Calculated properties

With r2SCAN+rVV10, we obtain for the reaction O-H* + GaEt3 → O-GaEt2* + C2H6 (first ligand exchange) on non-crystalline InGaZnO4 bearing 6.9 surface OH groups per nm² (slab area 1.16 nm² per cell) (remark: one patch of a glass that a learned potential made) a d(Ga–O) of the new bond in the product of 1.94 Å.